When an In atom (neighbours O at 2.10, 2.12, 2.14, 2.15 and 2.18 Å; nearest metal Zn at 3.10 Å; 4.58 Å from the defect) at an O vacancy with one H 3.3 Å away (charge 0; as H on metal; the missing O was bonded to 1 Ga and 3 Zn; the metals nearest to the vacant site are Ga at 1.7 Å, In at 1.9 Å, Zn at 2.2 Å, Ga at 3.3 Å and In at 3.8 Å) in amorphous phase of In-Ga-Zn-O with 3:2:1 cation stoichiometry is calculated with r²SCAN (remark: a learned potential made the glass; this form is never the stable one in HSE06), the s-projected atomic spin population (PAW sphere) is 0.003 electrons, the atomic p spin population (PAW sphere) is 0.002 electrons and the d-orbital spin population in the atom's PAW sphere is 0.001 electrons.
We ran LAK on r²SCAN geometries on a Zn atom (neighbours O at 1.92, 1.95 and 2.04 Å; nearest metal Zn at 2.66 Å; 1.81 Å from the defect) with the most spin in its sphere at an O vacancy holding one H (charge 0; as H on metal; the missing O was bonded to 4 Zn; nearest metals Zn at 1.5 Å, Zn at 1.6 Å, Zn at 1.8 Å, Zn at 2.4 Å and Zn at 3.5 Å) in amorphous gallium zinc oxide with an atomic Ga:Zn ratio of 1:2 (remark: a learned potential made the glass; this form is never the stable one in HSE06) and found that its s-projected atomic spin population (PAW sphere) is 0.087 electrons, its atomic p spin population (PAW sphere) is 0.081 electrons and its d-orbital spin population in the atom's PAW sphere is -0.006 electrons.
When an In atom (neighbours O at 2.07, 2.12, 2.18 and 2.34 Å; nearest metal Ga at 3.28 Å; 2.12 Å from the defect) with the most spin in its sphere at an O vacancy with one H 2.6 Å away (charge 0; as H on metal; the missing O was bonded to 4 In; the metals nearest to the vacant site are In at 2.1 Å, In at 2.2 Å, In at 2.6 Å, In at 2.7 Å and Ga at 3.6 Å) in amorphous InGaZnO4 with a low mass density of 5.53 g cm⁻³ is calculated with r²SCAN (remark: a learned potential made the glass; this form is never the stable one in HSE06), the s-projected atomic spin population (PAW sphere) is 0.091 electrons, the atomic p spin population (PAW sphere) is 0.084 electrons and the d-orbital spin population in the atom's PAW sphere is 0.008 electrons.
We ran HSE06 on r²SCAN geometries on an O atom (neighbours Zn at 1.88 Å (which has 3 O), Zn at 2.01 Å (4 O), Zn at 2.02 Å (4 O), Zn at 2.10 Å (4 O); 2.3 Å from the defect) at an O vacancy with one H 4.0 Å away (charge 0; as H on metal; the missing O was bonded to 4 Zn; the metals nearest to the vacant site are Zn at 1.7 Å, Zn at 1.9 Å, Zn at 2.0 Å, In at 2.5 Å and Zn at 3.2 Å) in amorphous phase of In-Ga-Zn-O with 5:1:6 cation stoichiometry (remark: a learned potential made the glass; it may ionize in a larger cell; this form is never the stable one in HSE06) and found that its s-projected atomic spin population (PAW sphere) is 0.004 electrons and its atomic p spin population (PAW sphere) is 0.055 electrons.